Calculated properties

1. ErCo2B2 [I4/mmm], (001) surface, ending in B over 2 Co and, on the other side, ending in Er over B: r2SCAN average surface energy 2.11 J m-2, directionally averaged mean tensile surface stress f -0.2 N/m
2. Ti2VIn [P4/mmm], (001) surface, ending in Ti over V and, on the other side, ending in In over Ti: r2SCAN average surface energy 1.56 J m-2, directionally averaged mean tensile surface stress f 2.4 N/m
3. (1 1 1) PdTi6Sb surface [Pm-3], outermost layer Sb, subsurface 3 Ti and, on the other side, outermost layer 3 Ti, subsurface Pd: r2SCAN average surface energy 1.87 J m-2, directionally averaged mean tensile surface stress f 1.4 N/m
4. (1 1 0) W5Nb surface [Cmmm], outermost layer Nb, subsurface W and, on the other side, outermost layer W, subsurface W, W, W and W: r2SCAN average surface energy 3.64 J m-2, directionally averaged mean tensile surface stress f 3.4 N/m
5. (1 0 0) ZnGd3O surface [Pm-3m], outermost layer GdZn, subsurface Gd2O and, on the other side, outermost layer Gd2O, subsurface GdZn: r2SCAN average surface energy 0.98 J m-2, directionally averaged mean tensile surface stress f 1.0 N/m
6. (10-11) gamma2-Al8Mn5 surface, outermost layer Mn2Al, subsurface MnAl2 and, on the other side, outermost layer Al, subsurface 2 Al: r2SCAN average surface energy 1.37 J m-2, directionally averaged mean tensile surface stress f 1.0 N/m
7. (1 0 1) Ruddlesden-Popper Al2La2SrO7 surface, outermost layer AlO, subsurface O and, on the other side, outermost layer O, subsurface La: r2SCAN average surface energy 1.42 J m-2, directionally averaged mean tensile surface stress f 2.3 N/m
8. (1 1 0) Sn2CuSb3 surface [Cc], outermost layer a half layer of Sb, subsurface Cu and, on the other side, outermost layer a half layer of Sb, subsurface Sn: r2SCAN+rVV10 average surface energy 0.69 J m-2, directionally averaged mean tensile surface stress f 1.4 N/m
9. (0 3 1) orthorhombic Y3Ge5 surface, outermost layer Ge, subsurface Ge and 3 Y and, on the other side, outermost layer Ge, subsurface Ge and Ge: r2SCAN average surface energy 0.87 J m-2, directionally averaged mean tensile surface stress f 1.2 N/m
10. (1 1 1) InNi4Zr surface [F-43m], outermost layer In, subsurface Ni and, on the other side, outermost layer 3 Ni, subsurface Zr: r2SCAN average surface energy 1.83 J m-2, directionally averaged mean tensile surface stress f 2.1 N/m
11. (1 1 0) MoTa4C4 surface [I4/m], outermost layer TaC, subsurface TaC and TaC and, on the other side, outermost layer Mo, subsurface TaC: r2SCAN average surface energy 2.96 J m-2, directionally averaged mean tensile surface stress f 1.4 N/m
12. (1 0 1) Ti4GeSi7 surface [I2_12_12_1], outermost layer a half layer of Ti, subsurface Si and Ge: r2SCAN average surface energy 1.92 J m-2, directionally averaged mean tensile surface stress f 0.8 N/m
13. (1 0 0) Y4Ge3 surface [I-43d], outermost layer Ge, subsurface 2 Y and, on the other side, outermost layer 2 Y, subsurface 2 Ge: r2SCAN average surface energy 1.38 J m-2, directionally averaged mean tensile surface stress f 0.6 N/m
14. (10-10) 4H hexagonal perovskite barium rhodate surface, outermost layer Ba2O2, subsurface 2 O and, on the other side, outermost layer 2 O, subsurface BaRh2: r2SCAN average surface energy 1.01 J m-2, directionally averaged mean tensile surface stress f -0.2 N/m
15. (0 0 1) GaPd3La4 surface [Pmm2], outermost layer La, subsurface Ga and, on the other side, outermost layer La, subsurface Pd, Pd, La and La: r2SCAN average surface energy 0.68 J m-2, directionally averaged mean tensile surface stress f 1.0 N/m
16. (0 0 1) AlIn2P3 surface [I-4m2], outermost layer a half layer of In, subsurface P and In and, on the other side, outermost layer a half layer of In, subsurface P and Al: r2SCAN average surface energy 1.18 J m-2, energy of occupied surface states above the valence band maximum 0.25 eV, empty surface state depth below E_C 0.68 eV, directionally averaged mean tensile surface stress f 1.6 N/m